With PBEsol+U, we obtain for Cs1 Lu1 S2 (R-3m) a mean atomic volume of 27 Å^3/atom. With HSEsol, we obtain for Cd1 P1 Sb1 (I212121) a calculated smallest valence-to-conduction band gap at the same k-point of 1.397 eV.